At the PBEsol + a Boltzmann size-effect model level, AgPt5Si [P4/mmm, No. 123] (monocrystalline, zero surface specularity, mean over crystallographic orientations) (remark: not checked against measurements; its bulk resistivity comes from a calculation that missed its lab check) shows a thin-film resistivity at 295 K (5 nm thick) of 21.2 μΩ cm, a thin-film resistivity at 295 K (10 nm thick) of 17.0 μΩ cm, a thin-film resistivity at 295 K (20 nm thick) of 14.8 μΩ cm and a thin-film resistivity at 295 K (50 nm thick) of 13.5 μΩ cm.
At the r2SCAN + a Boltzmann size-effect model level, Ni3Sn [P63/mmc, No. 194] (monocrystalline, zero surface specularity, mean over crystallographic orientations) (remark: not checked against measurements; its bulk resistivity comes from a calculation that missed its lab check) shows a thin-film resistivity at 295 K (5 nm thick) of 29.6 μΩ cm, a thin-film resistivity at 295 K (10 nm thick) of 22.0 μΩ cm, a thin-film resistivity at 295 K (20 nm thick) of 17.8 μΩ cm and a thin-film resistivity at 295 K (50 nm thick) of 15.2 μΩ cm.
According to r2SCAN + a Boltzmann size-effect model, β-ZrSi [Cmcm] ((111) top surface, current along [1-10], single crystal with fully diffuse surfaces) (remark: not checked against measurements; its bulk resistivity comes from a calculation that missed its lab check) has a thin-film resistivity at 295 K (5 nm thick) of 33.3 μΩ cm, a thin-film resistivity at 295 K (10 nm thick) of 24.2 μΩ cm and a thin-film resistivity at 295 K (20 nm thick) of 19.2 μΩ cm.
At the r2SCAN + spin-orbit coupling + a Boltzmann size-effect model level, CPbTi2 MAX phase (monocrystalline, zero surface specularity, mean over crystallographic orientations) (remark: not checked against measurements; its bulk resistivity comes from a calculation that missed its lab check) shows a thin-film resistivity at 295 K (5 nm thick) of 72.7 μΩ cm, a thin-film resistivity at 295 K (10 nm thick) of 58.6 μΩ cm, a thin-film resistivity at 295 K (20 nm thick) of 51.3 μΩ cm and a thin-film resistivity at 295 K (50 nm thick) of 47.2 μΩ cm.
According to RPBE + a Boltzmann size-effect model, half-Heusler MgPdSb (monocrystalline, zero surface specularity, mean over crystallographic orientations) (remark: not checked against measurements; its bulk resistivity comes from a calculation that missed its lab check) has a thin-film resistivity at 295 K (5 nm thick) of 23.6 μΩ cm, a thin-film resistivity at 295 K (10 nm thick) of 18.0 μΩ cm, a thin-film resistivity at 295 K (20 nm thick) of 15.0 μΩ cm and a thin-film resistivity at 295 K (50 nm thick) of 13.3 μΩ cm.
At the r2SCAN + a Boltzmann size-effect model level, NiSi [Pmmn, No. 59] ((010)-oriented top face, current direction [100], single-crystalline, specularity p = 0, a axis shorter than b) (remark: not checked against measurements; its bulk resistivity comes from a calculation that missed its lab check) shows a thin-film resistivity at 295 K (5 nm thick) of 23.5 μΩ cm, a thin-film resistivity at 295 K (10 nm thick) of 17.8 μΩ cm and a thin-film resistivity at 295 K (20 nm thick) of 14.5 μΩ cm.
At the r2SCAN + a Boltzmann size-effect model level, MgAg2Zn [Fm-3m] ((110) top surface, current in that plane and perpendicular to [1-10], single crystal with fully diffuse surfaces) (remark: not checked against measurements; its bulk resistivity comes from a calculation that missed its lab check) shows a thin-film resistivity at 295 K (5 nm thick) of 10.3 μΩ cm, a thin-film resistivity at 295 K (10 nm thick) of 7.93 μΩ cm and a thin-film resistivity at 295 K (20 nm thick) of 6.48 μΩ cm.
According to r2SCAN + a Boltzmann size-effect model, tetragonal Mo5Si3 (monocrystalline with (101) top facet, current flow along [11-1], zero surface specularity) (remark: not checked against measurements; its bulk resistivity comes from a calculation that missed its lab check) has a thin-film resistivity at 295 K (5 nm thick) of 54.8 μΩ cm, a thin-film resistivity at 295 K (10 nm thick) of 47.4 μΩ cm and a thin-film resistivity at 295 K (20 nm thick) of 43.8 μΩ cm.
At the r2SCAN + a Boltzmann size-effect model level, AuCuSn [I4/mmm, No. 139] ((111)-oriented single crystal, current in the (111) plane at 90° to [1-10], completely diffuse boundary scattering at the surfaces) (remark: not checked against measurements; its bulk resistivity comes from a calculation that missed its lab check) shows a thin-film resistivity at 295 K (5 nm thick) of 29.8 μΩ cm, a thin-film resistivity at 295 K (10 nm thick) of 22.6 μΩ cm and a thin-film resistivity at 295 K (20 nm thick) of 18.9 μΩ cm.
According to PBEsol + a Boltzmann size-effect model, Ag [Fm-3m, No. 225] (monocrystalline, zero surface specularity, mean over crystallographic orientations) has a thin-film resistivity at 295 K (5 nm thick) of 8.22 μΩ cm, a thin-film resistivity at 295 K (10 nm thick) of 5.23 μΩ cm, a thin-film resistivity at 295 K (20 nm thick) of 3.54 μΩ cm and a thin-film resistivity at 295 K (50 nm thick) of 2.39 μΩ cm.
According to r2SCAN + a Boltzmann size-effect model, InRuSc2 [P4/mmm, No. 123] (monocrystalline with (110) top facet, current flow along [1-10], zero surface specularity) (remark: not checked against measurements; its bulk resistivity comes from a calculation that missed its lab check) has a thin-film resistivity at 295 K (5 nm thick) of 53.8 μΩ cm, a thin-film resistivity at 295 K (10 nm thick) of 36.3 μΩ cm and a thin-film resistivity at 295 K (20 nm thick) of 26.8 μΩ cm.
According to r2SCAN + a Boltzmann size-effect model, γ-AlTi [P4/mmm, No. 123] (monocrystalline with (101) top facet, current flow along [010], zero surface specularity) (remark: not checked against measurements; its bulk resistivity comes from a calculation that missed its lab check) has a thin-film resistivity at 295 K (5 nm thick) of 21.4 μΩ cm, a thin-film resistivity at 295 K (10 nm thick) of 17.8 μΩ cm and a thin-film resistivity at 295 K (20 nm thick) of 15.9 μΩ cm.
According to r2SCAN + a Boltzmann size-effect model, W2CoB2 [Immm] ((101) top surface, current along [11-1], single crystal with fully diffuse surfaces) (remark: not checked against measurements; its bulk resistivity comes from a calculation that missed its lab check) has a thin-film resistivity at 295 K (5 nm thick) of 33.6 μΩ cm, a thin-film resistivity at 295 K (10 nm thick) of 27.2 μΩ cm and a thin-film resistivity at 295 K (20 nm thick) of 24.0 μΩ cm.
At the r2SCAN + a Boltzmann size-effect model level, Al3Ni5 [Cmmm, No. 65] ((001)-oriented top face, current direction [110], single-crystalline, specularity p = 0, a axis shorter than b) (remark: not checked against measurements; its bulk resistivity comes from a calculation that missed its lab check) shows a thin-film resistivity at 295 K (5 nm thick) of 31.4 μΩ cm, a thin-film resistivity at 295 K (10 nm thick) of 23.3 μΩ cm and a thin-film resistivity at 295 K (20 nm thick) of 19.1 μΩ cm.
According to r2SCAN + a Boltzmann size-effect model, GeMgNi [Pnma, No. 62] ((100)-oriented single crystal, current in the (100) plane at 90° to [010], completely diffuse boundary scattering at the surfaces) (remark: not checked against measurements; its bulk resistivity comes from a calculation that missed its lab check) has a thin-film resistivity at 295 K (5 nm thick) of 30.6 μΩ cm, a thin-film resistivity at 295 K (10 nm thick) of 23.7 μΩ cm and a thin-film resistivity at 295 K (20 nm thick) of 20.2 μΩ cm.
According to RPBE + a Boltzmann size-effect model, cubic PSn (monocrystalline, zero surface specularity, mean over crystallographic orientations) (remark: not checked against measurements; its bulk resistivity comes from a calculation that missed its lab check) has a thin-film resistivity at 295 K (5 nm thick) of 20.6 μΩ cm, a thin-film resistivity at 295 K (10 nm thick) of 15.5 μΩ cm, a thin-film resistivity at 295 K (20 nm thick) of 13.0 μΩ cm and a thin-film resistivity at 295 K (50 nm thick) of 11.6 μΩ cm.
According to r2SCAN + a Boltzmann size-effect model, CrB-type BNb (monocrystalline, zero surface specularity, mean over crystallographic orientations) (remark: not checked against measurements; its bulk resistivity comes from a calculation that missed its lab check) has a thin-film resistivity at 295 K (5 nm thick) of 23.5 μΩ cm, a thin-film resistivity at 295 K (10 nm thick) of 17.0 μΩ cm, a thin-film resistivity at 295 K (20 nm thick) of 13.4 μΩ cm and a thin-film resistivity at 295 K (50 nm thick) of 11.1 μΩ cm.
At the RPBE + a Boltzmann size-effect model level, NiSi2 [Fm-3m] (averaged over orientations, single crystal with fully diffuse surfaces) (remark: not checked against measurements; its bulk resistivity comes from a calculation that missed its lab check) shows a thin-film resistivity at 295 K (5 nm thick) of 24.1 μΩ cm, a thin-film resistivity at 295 K (10 nm thick) of 18.0 μΩ cm, a thin-film resistivity at 295 K (20 nm thick) of 14.7 μΩ cm and a thin-film resistivity at 295 K (50 nm thick) of 12.7 μΩ cm.
According to r2SCAN + a Boltzmann size-effect model, C15 Al2Y ((111)-oriented single crystal, current in the (111) plane at 90° to [10-1], completely diffuse boundary scattering at the surfaces) (remark: not checked against measurements; its bulk resistivity comes from a calculation that missed its lab check) has a thin-film resistivity at 295 K (5 nm thick) of 43.4 μΩ cm, a thin-film resistivity at 295 K (10 nm thick) of 36.2 μΩ cm and a thin-film resistivity at 295 K (20 nm thick) of 32.1 μΩ cm.
At the r2SCAN + a Boltzmann size-effect model level, AlB2-type TaB2 [P6/mmm] ((11-20) top surface, current in that plane and perpendicular to [0001], single crystal with fully diffuse surfaces) (remark: not checked against measurements; its bulk resistivity comes from a calculation that missed its lab check) shows a thin-film resistivity at 295 K (5 nm thick) of 18.2 μΩ cm, a thin-film resistivity at 295 K (10 nm thick) of 14.8 μΩ cm and a thin-film resistivity at 295 K (20 nm thick) of 13.2 μΩ cm.
According to r2SCAN + a Boltzmann size-effect model, CaNiN [P42/mmc] ((111) top surface, current along [1-10], single crystal with fully diffuse surfaces) (remark: not checked against measurements; its bulk resistivity comes from a calculation that missed its lab check) has a thin-film resistivity at 295 K (5 nm thick) of 21.5 μΩ cm, a thin-film resistivity at 295 K (10 nm thick) of 12.3 μΩ cm and a thin-film resistivity at 295 K (20 nm thick) of 7.38 μΩ cm.
At the r2SCAN + a Boltzmann size-effect model level, B2Mo3 [P4/mbm, No. 127] (monocrystalline, zero surface specularity, mean over crystallographic orientations) (remark: not checked against measurements; its bulk resistivity comes from a calculation that missed its lab check) shows a thin-film resistivity at 295 K (5 nm thick) of 30.7 μΩ cm, a thin-film resistivity at 295 K (10 nm thick) of 26.1 μΩ cm, a thin-film resistivity at 295 K (20 nm thick) of 23.8 μΩ cm and a thin-film resistivity at 295 K (50 nm thick) of 22.5 μΩ cm.
According to r2SCAN + a Boltzmann size-effect model, Cu3Au-type Ir3Sc (monocrystalline, zero surface specularity, mean over crystallographic orientations) (remark: not checked against measurements; its bulk resistivity comes from a calculation that missed its lab check) has a thin-film resistivity at 295 K (5 nm thick) of 28.1 μΩ cm, a thin-film resistivity at 295 K (10 nm thick) of 24.6 μΩ cm, a thin-film resistivity at 295 K (20 nm thick) of 22.8 μΩ cm and a thin-film resistivity at 295 K (50 nm thick) of 21.9 μΩ cm.
According to r2SCAN + spin-orbit coupling + a Boltzmann size-effect model, Ag5Ba [P6/mmm, No. 191] (monocrystalline, zero surface specularity, mean over crystallographic orientations) (remark: not checked against measurements; its bulk resistivity comes from a calculation that missed its lab check) has a thin-film resistivity at 295 K (5 nm thick) of 50.4 μΩ cm, a thin-film resistivity at 295 K (10 nm thick) of 40.4 μΩ cm, a thin-film resistivity at 295 K (20 nm thick) of 35.3 μΩ cm and a thin-film resistivity at 295 K (50 nm thick) of 32.4 μΩ cm.